Simulation summary

Calculations on amorphous As₄₄Sb₁₇Si₉Se₃₀ with r²SCAN+rVV10 (remark: a learned potential made the glass) yield an electronic dielectric constant of 12.4 and a static dielectric constant of 17.2.
Calculations on amorphous Si₅₈H₄₂ (ρ = 1.881 g/cm³) with r²SCAN+rVV10 (remark: a learned potential made the glass) yield an electronic dielectric constant of 8.57 and a static dielectric constant of 10.2.
Calculations on amorphous 22SiO₂–18ZrO₂–6ZnO–54TeO₂ (mol%) with r²SCAN+rVV10 (remark: a learned potential made the glass) yield an electronic dielectric constant of 3.75 and a static dielectric constant of 14.2.
With r²SCAN+rVV10, we obtain for amorphous Si79Ca21 oxide (remark: a learned potential made the glass) an electronic dielectric constant of 2.34 and a static dielectric constant of 5.55.